Computed values

With SevenNet-l3i5 (machine-learned potential), we obtain for ScInPbCl6 (P312) a c44 of 5.11 GPa, a Poisson's ratio (Voigt–Reuss–Hill average) of 0.366, an aggregate compressional wave velocity VP of 2.499 km s⁻¹, an isotropic aggregate VS of 1.148 km s⁻¹ and a ΘD (elastic) of 119.8 K.
With PET-OMat-S (machine-learned potential), we obtain for Ti4CrPt3 (P4/mmm) a c44 of 74.41 GPa, a Poisson's ratio (Voigt–Reuss–Hill average) of 0.364, an aggregate compressional wave velocity VP of 4.660 km s⁻¹, an isotropic aggregate VS of 2.156 km s⁻¹ and a ΘD (elastic) of 291.8 K.
Calculations on ZnIn2GeO6 (R3) with MACE-MPA-0+D3(BJ) (machine-learned potential) yield a c44 of 50.34 GPa, a Poisson's ratio (Voigt–Reuss–Hill average) of 0.314, an aggregate compressional wave velocity VP of 5.735 km s⁻¹, an isotropic aggregate VS of 2.989 km s⁻¹ and a ΘD (elastic) of 442.1 K.
With PET-OMat-S (machine-learned potential), we obtain for Nb6Pd7 (R-3m) a c44 of 44.13 GPa, a Poisson's ratio (Voigt–Reuss–Hill average) of 0.345, an aggregate compressional wave velocity VP of 5.145 km s⁻¹, an isotropic aggregate VS of 2.506 km s⁻¹ and a ΘD (elastic) of 327.6 K.
Calculations on Mg3Y3PtCoAl (P-6) with MACE-MPA-0 (machine-learned potential) yield a c44 of 51.05 GPa, a Poisson's ratio (Voigt–Reuss–Hill average) of 0.340, an aggregate compressional wave velocity VP of 4.140 km s⁻¹, an isotropic aggregate VS of 2.040 km s⁻¹ and a ΘD (elastic) of 243.5 K.
With MACE-MPA-0+D3(BJ) (machine-learned potential), we obtain for Sr3HfSnO7 (I4mm) a c44 of 66.54 GPa, a Poisson's ratio (Voigt–Reuss–Hill average) of 0.262, an aggregate compressional wave velocity VP of 6.144 km s⁻¹, an isotropic aggregate VS of 3.492 km s⁻¹ and a ΘD (elastic) of 473.5 K.
With PET-OMat-S (machine-learned potential), we obtain for Rh4NiAg5 (P3m1) a c44 of 32.17 GPa, a Poisson's ratio (Voigt–Reuss–Hill average) of 0.341, an aggregate compressional wave velocity VP of 4.369 km s⁻¹, an isotropic aggregate VS of 2.147 km s⁻¹ and a ΘD (elastic) of 287.6 K.
With EAM (force field), we obtain for CoAg2Cu2 (I4/mmm) a c44 of 60.18 GPa, a Poisson's ratio (Voigt–Reuss–Hill average) of 0.361, an aggregate compressional wave velocity VP of 4.226 km s⁻¹, an isotropic aggregate VS of 1.970 km s⁻¹ and a ΘD (elastic) of 272.7 K.
With PBEsol, we obtain for ordered Mg0.5Zn0.5Se (P-6m2) a c44 of 24.08 GPa, a Poisson's ratio (Voigt–Reuss–Hill average) of 0.359, an aggregate compressional wave velocity VP of 4.252 km s⁻¹, an isotropic aggregate VS of 1.992 km s⁻¹ and a ΘD (elastic) of 234.1 K.
Calculations on HfCuSiP (P4/nmm) with MACE-MPA-0 (machine-learned potential) yield a c44 of 89.81 GPa, a Poisson's ratio (Voigt–Reuss–Hill average) of 0.250, an aggregate compressional wave velocity VP of 5.877 km s⁻¹, an isotropic aggregate VS of 3.395 km s⁻¹ and a ΘD (elastic) of 453.2 K.
Calculations on Sc5HfLi4 (P4/mmm) (on the lattice of Sc5HfCu4) with PET-OMat-S (machine-learned potential) yield a c44 of 40.53 GPa, a Poisson's ratio (Voigt–Reuss–Hill average) of 0.316, an aggregate compressional wave velocity VP of 5.125 km s⁻¹, an isotropic aggregate VS of 2.656 km s⁻¹ and a ΘD (elastic) of 335.5 K.
With PET-MAD-S 1.6 (machine-learned potential), we obtain for cobalt carbodiimide (P63/mmc) a c44 of 75.21 GPa, a Poisson's ratio (Voigt–Reuss–Hill average) of 0.277, an aggregate compressional wave velocity VP of 7.845 km s⁻¹, an isotropic aggregate VS of 4.356 km s⁻¹ and a ΘD (elastic) of 700.1 K.
With PET-OMat-S (machine-learned potential), we obtain for Ta4RuFe3 (P4/mmm) a c44 of 71.31 GPa, a Poisson's ratio (Voigt–Reuss–Hill average) of 0.359, an aggregate compressional wave velocity VP of 4.721 km s⁻¹, an isotropic aggregate VS of 2.212 km s⁻¹ and a ΘD (elastic) of 301.5 K.
With SevenNet-0+D3(BJ) (machine-learned potential), we obtain for SrLa2Te2F4 (I4/mmm) a c44 of 25.98 GPa, a Poisson's ratio (Voigt–Reuss–Hill average) of 0.304, an aggregate compressional wave velocity VP of 3.989 km s⁻¹, an isotropic aggregate VS of 2.118 km s⁻¹ and a ΘD (elastic) of 255.5 K.
With SevenNet-l3i5 (machine-learned potential), we obtain for Fe4Pt3Ni (I4/mmm) a c44 of 34.92 GPa, a Poisson's ratio (Voigt–Reuss–Hill average) of 0.403, an aggregate compressional wave velocity VP of 4.189 km s⁻¹, an isotropic aggregate VS of 1.688 km s⁻¹ and a ΘD (elastic) of 239.2 K.
Calculations on ZrTiVN3 (P3m1) with PET-OMat-S (machine-learned potential) yield a c44 of 164.9 GPa, a Poisson's ratio (Voigt–Reuss–Hill average) of 0.279, an aggregate compressional wave velocity VP of 8.112 km s⁻¹, an isotropic aggregate VS of 4.494 km s⁻¹ and a ΘD (elastic) of 687.5 K.